DFT results

Calculations on orthorhombic CrTiZrN3 (Imm2) ((001) biaxial strain, ε = -2%) with DFT-PBE yield a unit-cell parameter a of 3.012 angstrom, a b lattice parameter of 4.308 angstrom, a c-axis length of 9.299 angstrom, a calculated density of 6.416 g/cm³, an average nearest-neighbor distance ⟨dNN⟩ of 2.087 angstrom and a min. Cr–1NN distance of 2.056 angstrom. Calculations on trigonal CSi3 (P3m1) with DFT (LDA) yield a density of states within about 0.2 eV of the Fermi energy of 0.172 states/eV per atom. Calculations on Al2PSb (P4/mmm) with DFT-r2SCAN yield an E_f of 0.0 eV atom⁻¹. Calculations on beta-antimony trioxide ((001) biaxial strain, ε = +1.5%) with DFT-PBEsol yield a hole effective mass mh* harmonically averaged over directions of 0.894 m0, an E(ε) − E(0) of 1.455 meV atom⁻¹ and an average in-plane stress (tensile positive) of 1.180 GPa.